First-principles data

formula, symmetry, case, method, computed lowest direct bandgap [eV], lab value
3R-WS2, R3m, +3% shear strain between [1-100] and [11-20], r2SCAN+D3(BJ), 1.958, "unstrained WS2 (3R, R3m): smallest direct gap 2.06 eV (77 K, A exciton transition energy, exciton binding not added)"
ZnBiO2I, I4mm, -, HSE, 2.859, -